Ge3N4 (I-43d), C substituting for N, 12.5% C / SCAN / M_tot per cell 1 Bohr magnetons / largest local spin magnetic moment μ_spin 0.274 Bohr magnetons
GeSiO4 (P21), neutral F interstitial, 24-atom cell / DFT-PBEsol / M_tot per cell 1 Bohr magnetons / largest local spin magnetic moment μ_spin 0.373 Bohr magnetons
AlF3 (Cmcm), neutral Al vacancy (site 2 of 2), 24-atom cell / DFT-PBEsol / M_tot per cell 3 Bohr magnetons / largest local spin magnetic moment μ_spin 0.380 Bohr magnetons
Pb2F2ClBr (P4mm), neutral Pb-on-Br antisite, 24-atom cell / DFT-PBE / M_tot per cell 1 Bohr magnetons / largest local spin magnetic moment μ_spin 0.585 Bohr magnetons
BNbO4 (I41/amd), neutral B vacancy, 36-atom cell / DFT (LDA) (remark: doubtful: the moment doesn't fit the electron count, so bands are partly filled on this k-mesh) / M_tot per cell 2.844 Bohr magnetons / largest local spin magnetic moment μ_spin 0.481 Bohr magnetons
Ga1 Se1, Si substituting for Ga in a sheet, sublattice concentration 1/18 / PBEsol+D3(BJ) (remark: doubtful) / M_tot per cell 0.287 Bohr magnetons / largest local spin magnetic moment μ_spin 0.029 Bohr magnetons
Ga5P3AsSb (Cm), neutral Ga vacancy (site 5 of 5), 30-atom cell / HSE03 (remark: doubtful) / M_tot per cell 1 Bohr magnetons
rhombohedral Al3 As1 B2 P4 (R3m, No. 160), neutral vacancy on the P sublattice (site 3 of 4), cell size N_atoms = 40 / HSE03 / M_tot per cell 0.989 Bohr magnetons / largest local spin magnetic moment μ_spin 0.057 Bohr magnetons
monoclinic ordered Ga₀.₆Al₀.₄As₀.₄Sb₀.₆ (Cm, No. 8), neutral Sb on the Al site (next to 4 Sb), cell size N_atoms = 30 / DFT-PBEsol (remark: doubtful) / M_tot per cell 0.214 Bohr magnetons / largest local spin magnetic moment μ_spin 0.031 Bohr magnetons
tetragonal ordered Sc₀.₅In₀.₅N (P4/mmm, No. 123), Ge substituting for N (next to 2 In and 4 Sc), sublattice concentration 1/16 / DFT-PBEsol (remark: doubtful: the moment doesn't fit the electron count, so bands are partly filled on this k-mesh) / M_tot per cell 0.539 Bohr magnetons / largest local spin magnetic moment μ_spin 0.044 Bohr magnetons
orthorhombic Mn1 Rb2 S2 (Ibam, No. 72), neutral vacancy on the Mn sublattice, cell size N_atoms = 30 / r2SCAN+rVV10 (remark: not the ground state) / M_tot per cell 23 Bohr magnetons / largest local spin magnetic moment μ_spin 4.129 Bohr magnetons
rhombohedral H1 Mn2 N1 (R-3m, No. 166), neutral vacancy on the N sublattice, cell size N_atoms = 28 / HSEsol / M_tot per cell 45.36 Bohr magnetons / largest local spin magnetic moment μ_spin 3.028 Bohr magnetons